We ran r²SCAN on Ti2Cr3Si in R-3m, rhombohedral and found that its unscreened free-carrier plasma energy ħω_p is 4.11 eV, its lowest of the three principal unscreened plasma energies is 3.96 eV, its lowest plasmon frequency is 20.19 eV, its plasmonic quality factor −ε_1/ε_2 at 633 nm is 0.09, its solar absorptance at zero transmittance is 38 % and its T_lum (film thickness 10 nm) is 15 %.
We ran r²SCAN on CePt2Ge2 in P4/nmm, tetragonal and found that its fractional change in magnetic moment per fractional change in volume is 0.75 and its bulk modulus of elasticity is 134 GPa.
We ran r²SCAN on Mg3TiNi2 in Fd-3m and found that its nearest-neighbour Ti–Ni distance is 2.48 Å and its nearest-neighbour Mg–Ni distance is 2.80 Å.
We ran r²SCAN on Ti2C in Pnma and found that its reflectivity at 450 nm is 42 %, its reflectivity at 550 nm is 39 %, its reflectivity at 633 nm is 42 % and its reflectivity at 650 nm is 43 %.
We ran r²SCAN on osmium-189 Mössbauer spectra of Cs3OsH7 in Fmm2, orthorhombic and found that its δ(Os) relative to the ¹⁸⁹Ir source is 0.06 mm/s.
We ran HSE on AuGa5Te8 in C2, monoclinic and found that its calculated E_gap is 0.6 eV.
We ran r²SCAN on Hf2RuCu in P4/mmm, tetragonal and found that its nearest-neighbour Hf–Ru distance is 2.79 Å and its nearest-neighbour Hf–Cu distance is 2.80 Å.
We ran r²SCAN on YbCd3O4 in Cmmm, orthorhombic and found that its cell volume per atom is 13 Å³/atom.
We ran r²SCAN on BaCuZnP2 in C2/m, monoclinic (remark: elastically unstable) and found that its elastic stiffness C44 is -3.4 GPa, its elastic stiffness C55 is 25.8 GPa, its elastic stiffness C66 is 31.2 GPa, its elastic stiffness C15 is 9.7 GPa, its elastic stiffness C25 is -0.1 GPa and its elastic stiffness C35 is -4.7 GPa.
When Y2VO4(AsO4) in I-4m2 is calculated with GW (G0W0@r2SCAN), the calculated lowest direct bandgap is 6.01 eV, the QP weight at the VBM is 0.76, the quasiparticle renormalization factor Z at the CBM is 0.76, the calculated SOC-corrected band gap is 6.01 eV and the calculated direct band gap with SOC is 6.01 eV.
We ran r²SCAN on PdAgAu4 in C2/m and found that its density of states at the Fermi energy including spin-orbit interaction is 0.27 per eV per atom.
When MnRhPt2 in Cmmm, orthorhombic is calculated with r²SCAN, the size of the spin moment per manganese atom with spin-orbit interaction included is 4.03 μ_B and the size of the spin moment per rhodium atom with spin-orbit interaction included is 0.16 μ_B.
We ran r2SCAN+rVV10 on RbMgHgBr5 in C2/c, monoclinic and found that its mean atoms-in-molecules (AIM) basin volume for Rb is 28.7 Å3, its mean atoms-in-molecules (AIM) basin volume for Mg is 6.1 Å3, its mean atoms-in-molecules (AIM) basin volume for Hg is 26.4 Å3 and its mean atoms-in-molecules (AIM) basin volume for Br is 39.2 Å3.
We ran r²SCAN on SrMgAu5 in I-4m2, tetragonal and found that its nearest-neighbour Mg–Au distance is 2.71 Å, its d_NN(Au–Au) is 2.83 Å and its nearest-neighbour Sr–Au distance is 3.11 Å.
When C5H6Cl2HgI2N2 in P-1 is calculated with r2SCAN+rVV10 shifted to the HSE06 gap, the refractive index nearly perpendicular to (100) at a wavelength of 589 nm is 1.79, the refractive index at 589 nm at 52° to the c axis is 2.01 and the index of refraction at 589 nm along a principal axis tilted 30° from b is 2.06.
When Cu2C4N2H3SCl in P-1 is calculated with r2SCAN+rVV10, the magnitude of the Cl quadrupole coupling constant is 8.52 MHz and the frequency of the uppermost Cl NQR line is 4.31 MHz.